Within r2SCAN ΔSCF on r2SCAN+rVV10 geometries, a Zn atom (bonded to 2 O of the surface) of the adsorbed product of the step O-H* + O-ZnEt* → (O)2Zn* + C2H6 (earlier: ZnEt2 binds at O-H and loses Et as C2H6) on amorphous InGaZnO4 with 6.9 OH per nm² (coverage 0.86 per nm²) (remark: its lab check passed, but had no case like this; one small patch, and a learned potential made the glass; the surface is metastable, as it has a lower form; its calibration, in a metal, may not carry over; the product may have lower forms) is found to have a Zn 2p3/2 BE (vs. E_vac of the adsorbate-free surface, one-point calibration to experiment) of 1027.67 eV.

Within PBEsol, wurtzite-type AlN containing Si at 12.5% of cation sites and charge-balancing cation vacancies at 4.17% of cation sites (zero stress, one Al40Si6N48 SQS supercell, coherent switching path through the planar layered-hexagonal structure) (remark: not checked against measurements) is found to have an energy barrier for polarization reversal of 186.4 meV per formula unit, an energy offset of the reversed-polarization state from the starting state, without dopant migration of 11.0 meV per formula unit and a half the switched polarization along c of 135.8 μC/cm2.

wurtzite ZnO with Be on 25% of the cation sites ((0001) film at +1% biaxial strain, one quasi-random Zn36Be12O48 cell) was studied in LDA (remark: not checked against measurements), where its c-axis longitudinal acoustic velocity with piezoelectric stiffening equals 6.99 km/s.

AuAl in P21/m (0.2 at.% excess Au, cell with β = 92°) was studied in PBEsol + transition-state theory with r2SCAN vibrations (remark: the same calculation in r2SCAN missed its lab check on diffusion in compounds; a lower path may exist), where its activation energy for net-transport (non-tracer) diffusion of whole formula units along the b axis at 300 °C equals 1.10 eV, its lg(D∥b/(cm²/s)) for net, non-tracer transport of complete formula units, T = 100 °C equals -19.9, its lg(D∥b/(cm²/s)) for net, non-tracer transport of complete formula units, T = 300 °C equals -14.8 and its lg(D∥b/(cm²/s)) for net, non-tracer transport of complete formula units, T = 400 °C equals -13.3.

Within ωB97M-V//PBE0-D3(BJ), the gas-phase reaction Mo(acac)3 → Mo(CH3C(O)CHC(CH2)O)(acac)2 + H (acac: acetylacetonate) (remark: not checked against measurements) is found to have a 298 K enthalpy of reaction of 361.8 kJ mol⁻¹.

N replacing O (NO) in rutile GeO2 (charge +2, spin 1/2, about C1 symmetry, nucleus: Ge with 5 O at 1.76 to 2.18 Å and 1 N at 1.86 Å, 1.86 Å from the atom with the most spin) was studied in DD-PBE0 on HSE06 geometries (remark: this charge is never the stable one; the sign means little, as η is near 1), where its nuclear quadrupole coupling constant CQ of ⁷³Ge equals 32.0 MHz.

Within harmonic transition-state theory on rev-vdW-DF2, the splitting of an adsorbed O2 molecule into 2 O adatoms on Ir(111) (remark: this method missed its lab check on barriers) is found to have a log10(k1/s⁻¹), forward step, T = 200 °C of 11.9, a log10(k1/s⁻¹), forward step, T = 300 °C of 12.1, a log10(k1/s⁻¹), forward step, T = 400 °C of 12.3, a lg(k_rev/s⁻¹) at 300 °C, site-normalised, unit coverages of -8.4 and a log10 of the reactive sticking probability at 300 °C of 0.0.

Within r2SCAN+rVV10 on rescaled r2SCAN geometries, interstitial Cl (Cl(i)) in TiSi2 in Fddd (energetically most favorable site, Cl dislodges Si and takes its place, 5 Ti and 10 Si around Cl, host Si moved off regular sites, for HCl decomposing to dissolved Cl and free H2) (remark: not checked against measurements) is found to have a solution energy E_sol excluding zero-point energy of 4.23 eV and a solution energy E_sol with r²SCAN ZPE of 4.23 eV.

The reaction Ru(tmm)(CO)3 → Ru(tmm)(CO)2* + CO* (Ru(tmm)(CO)3 = tricarbonyl(trimethylenemethane)ruthenium) at a full inhibitor layer of acetylacetone (enol) (bound by Hacac → C5H7O2* + ½ H2; 2.4 per nm²), less one molecule per cell, on bare Pt(111) (1.67 nm² cell, gas at 10 Pa) was studied in transition-state theory on rev-vdW-DF2//r2SCAN+rVV10 (remark: not checked against measurements; the product can fall back, so it assumes a further step that takes 1 s; with estimated vibrations), where its log10 of the net turnover frequency in s⁻¹ at 150 °C, neglecting competing reactions equals -2.1, its log10 of the net turnover frequency in s⁻¹ at 250 °C, neglecting competing reactions equals -1.4 and its log10 of the net turnover frequency in s⁻¹ at 350 °C, neglecting competing reactions equals -1.0.

[In(C2H3N3)(H2O)5]³⁺ dissolved in water (octahedral, singlet, ligand bound by 1 ring N, protonated at ring N; ligand, in any protonation state: 1,2,3-triazole) was studied in B3LYP-D4/C-PCM with no outer waters, where its d(In–N_ring) equals 2.198 angstrom, its length of the shortest In–OH₂ bond equals 2.202 angstrom and its maximum In–O(water) bond length equals 2.218 angstrom.

An O atom (neighbours In at 2.14 Å (which has 5 O), In at 2.14 Å (5 O), In at 2.15 Å (5 O), In at 2.23 Å (5 O)) in In2O3 in the amorphous phase (quenched structure 4, no defects, broadening of 1 eV, energy axis shifted so the ZnO peak matches experiment) was studied in r2SCAN with half a core hole (remark: such values missed their lab check; a learned potential made the glass), where its O K-edge XANES onset energy at σ = 0.25 Mb equals 531.31 eV, its normalized first moment of the O K-edge XAS spectrum over 528–548 eV equals 538.71 eV, its O K-edge XANES peak energy (peak 1 of 2) equals 533.2 eV and its O K-edge XAS peak position (peak 2 of 2) equals 538.7 eV.

the gas-phase dissociation PMe3 → PMe2 + CH3 was studied in r2SCAN-D4//ωB97X-D3(BJ) (remark: not checked against measurements), where its bond dissociation energy at 0 K equals 2.82 eV.

An In atom (bonded to 5 O and 1 H; to 6 O without the defect; 2.00 Å from the defect) at an O vacancy holding one H (charge -1; as H on metal; the missing O was bonded to 3 In and 1 Zn; nearest metals In at 1.7 Å, In at 2.3 Å, In at 2.5 Å, In at 2.5 Å and Zn at 3.5 Å) in amorphous indium-zinc oxide (1:1 In:Zn) was studied in r2SCAN (remark: such values missed their lab check, which had only other elements; a learned potential made the glass; it may ionize in a larger cell; metals trap two of the electrons, and in HSE06 such forms are almost never as stable as charge +1), where its ¹¹⁵In nuclear quadrupole coupling constant (C_Q) equals 124 MHz and its quadrupolar asymmetry parameter ηQ equals 0.38.

An O atom (bonded to Mo, and to Al and Ru of the surface) of intact adsorbed MoO2Cl2 on bare RuAl(110) (coverage 1.00 per nm²) was studied in r2SCAN+rVV10 (remark: partly dissociated, with a bond stretched by over 18%; at best metastable, as a reacted form is lower), where its bond length d(O-Mo) equals 1.95 angstrom, its O–Al bond length to the surface equals 1.88 angstrom, its O–Ru bond length to the surface equals 2.10 angstrom and its height h above the top non-H atom of the adsorbate-free slab equals 1.6 angstrom.

Within PBE0-D3(BJ)//ωB97X-D3(BJ), the gas-phase dissociative ionization e⁻ + HfCl3(acac) → HfCl3 + acac⁺ (rearranged) + 2 e⁻ (acac: acetylacetonato) (remark: not checked against measurements) is found to have a thermodynamic threshold (T = 0 K) of 13.83 eV.

Within transition-state theory on r2SCAN+rVV10, one HCl molecule in porous organosilicate glass (SiCOH) with a CH3:Si ratio of 2:3 (Si27C18O45H54 model) (bottleneck of one cell, d(center–nearest atom) = 3.18 Å in the unperturbed host, guest–host d_min = 2.12 Å for H···H) (remark: not checked against measurements; the glass is a bond-switching model; the top is approximate, as no saddle converged; uncertain by an order of magnitude or more; a real film may be far more permeable) is found to have a base-10 logarithm of the gas permeability of that cell in mol/(m·s·Pa) at 200 °C in the dilute limit of -12.1 and a base-10 logarithm of the gas permeability of that cell in mol/(m·s·Pa) at 400 °C in the dilute limit of -12.5.

Al replacing Hf paired with interstitial H (Al(Hf)–H(i)) in ordered Hf0.5Zr0.5O2 in Pc (atomically ordered alloy, global-minimum geometry for each charge state q) was studied in HSE06 (remark: not checked against measurements), where its relaxation volume for q = -2, EF at the VBM equals 1.5 Å3, its V_rel (q = -2, EF = CBM) equals -2.0 Å3, its sensitivity of the defect formation energy to biaxial tensile strain in the (001) plane, charge state -2, electron chemical potential at the VBM equals 31 meV/% and its ∂E_form/∂ε for [100] uniaxial loading with free lateral relaxation, tensile strain positive, charge -2, Fermi energy at the VBM equals 6 meV/%.

A Ti atom (bonded to 5 N at 1.99 to 2.25 Å and 1 O at 2.06 Å; bonded to the added N; in the electrode's outer plane) at interstitial N (1.2 Å outside the electrode's outer plane) in a stack of amorphous HfO2 capacitor with TiN(001) electrodes and 5.2 excess O atoms per nm² was studied in r2SCAN (remark: one small model of the interface; the stack has a lower, rebuilt form; includes a wider rearrangement of the stack), where its net atomic charge of Ti from Bader analysis of the ground state equals 2.01 e.

Within transition-state theory on r2SCAN-D4//PBE0-D3(BJ), the gas-phase reaction MoO(NMe2)4 → Mo(O)H(NMe2)3 + MeN=CH2 (remark: not checked against measurements) is found to have a log10 of the high-pressure-limit unimolecular rate constant k∞ in s⁻¹ at 200 °C of -6.8, a log10 of the high-pressure-limit unimolecular rate constant k∞ in s⁻¹ at 300 °C of -3.4 and a log10 of the high-pressure-limit unimolecular rate constant k∞ in s⁻¹ at 400 °C of -1.0.

The mean spectrum of 32 random O atoms in amorphous In-Ga-Zn oxide (In:Ga:Zn = 4:2:3) (defect-free, 1 eV broadening, energy scale calibrated to ZnO's measured peak) was studied in LAK with a full core hole on r2SCAN geometries (remark: such values missed their lab check; a learned potential made the glass), where its O K-edge XANES onset energy at σ = 0.25 Mb equals 531.71 eV, its normalized first moment of the O K-edge XAS spectrum over 528–548 eV equals 538.49 eV and its photon energy hν of the single maximum in the O K-edge photoabsorption cross-section equals 534.1 eV.

A substitutional Os atom (OsC) in cubic diamond (C) (total magnetic moment 0 μB for q = 0 and 1 μB for q = -1) was studied in DD-r2SCAN (remark: such values missed their lab check), where its emission FWHM at 0 K for hole capture in charge state -1 equals 0.24 eV.

Within HSE06 on r2SCAN geometries, an H atom (neighbours Ga at 2.04 Å (which has 4 O); nearest O at 2.29 and 2.36 Å) with the most spin in its sphere at interstitial H (charge 0; as H on metal; nearest metals Ga at 2.0 Å, Ga at 2.7 Å, Ga at 2.8 Å, Ga at 3.0 Å and Ga at 3.1 Å) in amorphous indium-gallium oxide (1:2 In:Ga) (remark: a learned potential made the glass; this form is never the stable one in HSE06) is found to have a local s spin magnetization inside the PAW sphere of 0.337 electrons.

Within HSE06, interstitial hydrogen near the interface of SiO2 with Si0.5Ge0.5(001) pseudomorphically strained to Si (depth 2.1 Å in Si0.5Ge0.5 (interface 1), 2-fold Si coordination for q = +1, 1-fold for q = -1) (remark: one site in one model) is found to have a total spin magnetisation in charge state +1 of 0.00 Bohr magnetons, a shortest bond length of the H atom, to Si, charge state +1 of 1.694 angstrom and a net atomic charge on the H atom from IAO population analysis, charge state +1 of -0.19 e.

the reaction CH2OH* → HCHO* + H* on Mo/N-terminated β-Mo2N(001) was studied in harmonic transition-state theory on r2SCAN+rVV10//rev-vdW-DF2 (remark: the same calculation in rev-vdW-DF2 missed its lab check on barriers), where its lg(k_rev/s⁻¹) at 300 °C, site-normalised, unit coverages equals -0.9.

an isolated pair of neutral Li and Ba atoms (lowest electronic state found, classical scattering by the repulsive part of the potential, by centre-of-mass energy) was studied in scalar-relativistic PBE0 (remark: not checked against measurements), where its MTCS at 100 eV equals 2.53 Å², its MTCS at 300 eV equals 1.28 Å², its MTCS at 1000 eV equals 0.531 Å² and its MTCS at 3000 eV equals 0.209 Å².

Within ωB97M-V without VV10//ωB97X-D3(BJ), gaseous RuOCl3 (name: trichlorooxoruthenium) is found to have an electric dipole moment of 1.05 D.

the gas-phase reaction Cr(Me-amd)3 + H2O → Cr(OH)(Me-amd)2 + HMe-amd (Me-amd: N,N'-dimethylacetamidinato) was studied in ωB97M-V//PBE0-D3(BJ) (remark: not checked against measurements; the saddle lies below the separated products; a lower saddle may have been missed; the barrier from the reactants' complex may be much higher), where its enthalpy of activation at 298 K (one step, relative to separated reactants) equals 22.6 kJ mol⁻¹, its Gibbs free energy of activation at 298 K and 1 bar (one step, relative to separated reactants) equals 79 kJ mol⁻¹, its Gibbs free energy of activation at 500 K and 1 bar (one step, relative to separated reactants) equals 115 kJ mol⁻¹ and its Gibbs free energy of activation at 700 K and 1 bar (one step, relative to separated reactants) equals 150 kJ mol⁻¹.

Ge-substituted polar orthorhombic ZrO2 (6.25% of cation sites) with plane-by-plane dopant filling of adjacent cation planes normal to the Pca2_1 c axis (polarization flipped uniformly in a stress-free Zr30Ge2O64 cell, Pbcm route with oxygen moving to the other side of the cation planes) was studied in r2SCAN+rVV10, where its cell volume per cation at the saddle point equals 32.68 Å3 and its computed band gap Eg (at the transition state) equals 3.8 eV.

a single Ru adatom on bare θ-TaN(0001), ending in Ta (unreacted with the surface) was studied in PBEsol (remark: the same calculation in r2SCAN+rVV10 missed its lab check), where its energy gain on adsorption of an isolated atom, E(slab) + E(free atom) − E(adatom/slab) equals 7.92 eV.

the electron-induced dipolar dissociation of gaseous AlF2I into I⁻ and AlF2⁺ was studied in B2GP-PLYP-D3(BJ)//ωB97X-D3(BJ) (remark: not checked against measurements), where its thermodynamic threshold (T = 0 K) equals 9.20 eV.

The reaction O-H* + GeCl4 → O-GeCl3* + HCl on methylated amorphous SiO2 with 2.8 Si-CH3/nm² and 1.4 OH/nm² (model of SiOCH) (1.45 nm² supercell) was studied in r2SCAN+rVV10 (remark: not checked against measurements; one patch of a glass that a learned potential made; the slab may have a lower form), where its ΔEr for forming the adsorbed products from the non-interacting reactants equals -0.26 eV, its reaction energy between isolated reactants and isolated products equals 0.03 eV and its byproduct desorption energy, E_des equals 0.29 eV.

Mn_3/TiN(111)-Ti (clean surface, Ti-terminated) (best structure from the search, no reaction with the substrate) was studied in r2SCAN+rVV10 (remark: this method missed its lab check; the slab's magnetism may be an artefact), where its Eb/n relative to isolated adatoms (positive = attractive) equals 0.28 eV, its reaction energy for cluster(N) → cluster(N−1) + isolated adatom, all adsorbed equals 0.91 eV and its per-atom atomisation energy of the adsorbed cluster into gas-phase atoms, leaving the clean slab equals 3.34 eV.